First-principles data

As2 In7 P2 Sb3 in I-4m2
functional: PBEsol
volume: 30.0 Å³/atom

S1 Se1 Te2 Zr2 in Imm2
functional: r2SCAN
volume: 29.7 Å³/atom

MgCuO2 in P4/mmm
functional: r²SCAN+D3(BJ)
volume: 9.8 Å³/atom

Be2Mg2Se3Te in R3m
functional: PBEsol
volume: 22.7 Å³/atom